DFT results

According to rev-vdW-DF2 with spin-orbit coupling, a two-layer heterojunction with MoS2 above and polar α-In2Se3 below (√7×√7 on 2×2 cells, rotated by 19°, the polar layer strained to fit, the polar layer's dipole away from MoS2, which lies on its sixfold side) (remark: not checked against measurements) has a valence band maximum of MoS2 relative to the vacuum level below the polar layer of -5.090 eV, a conduction-band offset (CBO) of MoS2 with respect to the polar layer of 1.335 eV and a vacuum-aligned CBM of MoS2 (vacuum reference below the polar layer) of -3.415 eV.